With ωB97X-D3(BJ), we obtain for the gas-phase addition of GeH$_4$ to MoO$_2$Cl$_2$ to form Mo(GeH$_3$O)(OH)Cl$_2$ a Hirshfeld charge of the molybdenum atom in the product of 0.75 e and a Hirshfeld charge of the germanium atom in the product of 0.39 e.